Compound & Method & Result \\
\hline
La$_2$Zr$_2$O$_7$(110) on YNiSb(110) & r2SCAN+rVV10 & interfacial work of separation 0.936 J m⁻²; minimum interfacial distance 1.99 Å; interface dipole -1.04 eV \\
Rb$_2$PtS$_2$(011) on MgO(100) & r2SCAN+rVV10 & interfacial work of separation 0.371 J m⁻²; minimum interfacial distance 2.98 Å; interface dipole -0.830 eV \\
TiN(001) coating on Ti-terminated Ti$_3$SiC$_2$(0001) (312 MAX structure) & r2SCAN+rVV10 & interfacial work of separation 2.88 J m⁻²; metal–substrate work of adhesion W$_a$ (not exceeding 2σ_metal) 2.88 J m⁻²; contact angle 51.9 deg; interface spacing 2.15 Å \\
NiPS$_3$(001) on ZnO(11$\bar{2}$0) & r2SCAN+rVV10 & interfacial work of separation 0.364 J m⁻²; minimum interfacial distance 2.97 Å; interface dipole -0.429 eV \\